formula; symmetry; system; functional; remark; result
Ag2AsS3; Cm; Cl substituting for S (next to 2 Ag and 2 As), 1 in 15; HSE06; doubtful: the cell isn't fully relaxed; D(E) averaged from about 0.4 eV below to about 0.4 eV above E_F 0.000 states/eV per atom
GeNi₂SbZr₂; No. 122; (110) surface, 6.3 Å film; PBEsol; -; D(E) averaged from about 0.2 eV below to about 0.2 eV above E_F 0.438 states/eV per atom
Pt5In3; Pbam; -; r2SCAN; -; bulk modulus B 183 GPa
GaAlN2; Pca21; (100) surface, 13.6 Å film; r2SCAN; -; calculated electronic band gap 2.62 eV